First-principles data

[r2SCAN+rVV10] polar o-phase (Pca21) Hf0.5Zr0.5O2 (101) film with 8 layers of metal ions and vacuum on both sides, polarization along the c axis, alternating Hf/Zr layers, coverage of 1 HCl per 37 Å² on each surface (remark: the same calculation in HSE06 missed its lab check; it may have no barrier to the lower form; sensitive to the arrangement of H; only metastable; the k-mesh can miss a band edge): E_vac − E_VBM(bulk) at the positive polar surface = 7.13 eV, ionization energy (IE) from the bulk VBM at the face with negative polarization charge = 9.06 eV